Formula  Space group  Functional  Average of the 6 shortest interatomic distances from the Ge site [angstrom]
Ge₈SSe₃Te₄  C2/m, no. 12  DFT-PBEsol  2.855